Compound	Symmetry	Case	Theory	Typical d_NN(Mg–Mg) [Å]	Typical d_NN(Mg→Si) [Å]	Typical d_NN(Mg→Ni) [Å]	Typical d_NN(Si–Si) [Å]	Typical d_NN(Si→Ni) [Å]	Typical d_NN(Ni–Ni) [Å]
NiSi	Pnma, #62	Mg randomly substituted for Si, 3.1 per 100 lattice sites, or 6% of the Si sites	DFT-PBEsol	4.49	2.72	2.44	2.64	2.27	2.63